Calculated properties

When Sc2Ni8AlIn in Immm is calculated with WC (remark: doubtful: it includes the strain energy of another functional's geometry), the energy of mixing from ScNi4Al and ScNi4In in the Cmmm structure is 1.080 meV/atom.